Computed values

B2GP-PLYP-D3(BJ)//ωB97X-D3(BJ) run on reaction GeOCl(g) + e⁻ → GeO⁺(g) + Cl⁻(g) + e⁻ (remark: not checked against measurements) finished: thermochemical threshold Eth(0 K) = 8.59 eV
B2GP-PLYP-D3(BJ)//ωB97X-D3(BJ) run on reaction GeI2(g) + e⁻ → GeI⁺(g) + I⁻(g) + e⁻ (remark: not checked against measurements) finished: thermochemical threshold Eth(0 K) = 6.95 eV
r²SCAN-D4//ωB97X-D3(BJ) run on gas-phase dissociative electron attachment e⁻ + SnCl2(NMe2)2 → SnCl2(NMe2)⁻ + NMe2 (remark: not checked against measurements) finished: thermochemical threshold Eth(0 K) = -1.17 eV
CCSD(T)//ωB97X-D3(BJ) run on PCl2⁻ + Cl dissociation channel of electron attachment to an isolated PCl3 molecule (remark: not checked against measurements) finished: thermochemical threshold Eth(0 K) = 1.59 eV
PBE0-D3(BJ)//ωB97X-D3(BJ) run on ionizing collision of an electron with a free HfH2 molecule producing HfH + H⁺ + 2e (remark: not checked against measurements) finished: thermochemical threshold Eth(0 K) = 16.55 eV
B2GP-PLYP-D3(BJ)//ωB97X-D3(BJ) run on gas-phase dissociative ionization e⁻ + ZrCl(NMe2)2 → ZrCl(NMe2) + NMe2⁺ + 2 e⁻ (remark: not checked against measurements; a ground state's spin is unsure; the ion is taken intact, though it has a lower isomer) finished: thermochemical threshold Eth(0 K) = 12.95 eV
r²SCAN-D4//ωB97X-D3(BJ) run on gas-phase dissociative electron attachment e⁻ + ZnCl(NEtMe) → ZnCl + NEtMe⁻ (remark: not checked against measurements) finished: thermochemical threshold Eth(0 K) = 2.19 eV
PBE0-D3(BJ)//ωB97X-D3(BJ) run on the gas-phase dissociative ionization e⁻ + Zr(NH2)(NMe2)2 → Zr(NMe2)2⁺ + NH2 + 2 e⁻ (remark: not checked against measurements) finished: thermochemical threshold Eth(0 K) = 9.79 eV
PBE0-D3(BJ)//ωB97X-D3(BJ) run on gas-phase dissociative ionization e⁻ + SiMe3(NiPr2) → SiMe2(NiPr2)⁺ + CH3 + 2 e⁻ (remark: not checked against measurements) finished: thermochemical threshold Eth(0 K) = 8.94 eV
B2GP-PLYP-D3(BJ)//ωB97X-D3(BJ) run on gas-phase dissociative electron attachment e⁻ + InEt2(hmds) → InEt(hmds)⁻ + C2H5, hmds: bis(trimethylsilyl)amido (remark: not checked against measurements) finished: thermochemical threshold Eth(0 K) = 0.55 eV
ωB97M-V//ωB97X-D3(BJ) run on gas-phase DEA channel Nb(OH)2 + e⁻ → Nb(OH)⁻ + OH (remark: not checked against measurements) finished: thermochemical threshold Eth(0 K) = 4.77 eV
r²SCAN-D4//ωB97X-D3(BJ) run on reaction C2HF5(g) + e⁻ → CF3CHF⁺(g) + F⁻(g) + e⁻, parent molecule: pentafluoroethane (remark: not checked against measurements) finished: thermochemical threshold Eth(0 K) = 11.32 eV
r²SCAN-D4//ωB97X-D3(BJ) run on the gas-phase dissociative electron attachment e⁻ + Si(CH2Ph)(OMe)3 → Si(OMe)3 + CH2Ph⁻ (remark: not checked against measurements) finished: thermochemical threshold Eth(0 K) = 2.46 eV
r²SCAN-D4//ωB97X-D3(BJ) run on gas-phase dissociative electron attachment e⁻ + Nb(NtBu)(OH) → Nb(OH)⁻ + NtBu (remark: not checked against measurements; a ground state's spin is unsure) finished: thermochemical threshold Eth(0 K) = 4.66 eV
r²SCAN-D4//ωB97X-D3(BJ) run on gas-phase DEA channel W(CO)(NO) + e⁻ → W(NO)⁻ + CO (remark: not checked against measurements; a ground state's spin is unsure) finished: thermochemical threshold Eth(0 K) = 0.46 eV
PBE0-D3(BJ)//ωB97X-D3(BJ) run on reaction NbF5(OH2)(g) + e⁻ → NbF5⁻(g) + H2O⁺(g) + e⁻ (remark: not checked against measurements) finished: thermochemical threshold Eth(0 K) = 11.33 eV